Within r2SCAN molecular dynamics, the recoil ejection of SiO from the surface of Si0.5Ge0.5(100)-2×1:H (one per dimer atom) + O (13.1 per nm²) (outward-normal kick to the whole SiO group incl. shared ligands, 3 Si-O and 1 O-Si bonds to the surface, Si 4.83 Å below the highest atom, 1.22 nm² cell, 0 K, single trajectory at 22.4 eV recoil) is found to have a greatest force pulling the SiO back of 11.92 eV/Å, a rise of the SiO at the greatest force of 0.79 Å, an angle of its flight from the normal (as the SiO comes clear) of 52 degrees, a kinetic energy of its lateral motion (as the SiO comes clear) of 0.86 eV, a kinetic energy of its rotation and vibration (as the SiO comes clear) of 0.15 eV and a kinetic energy of the slab (as the SiO comes clear) of 5.82 eV.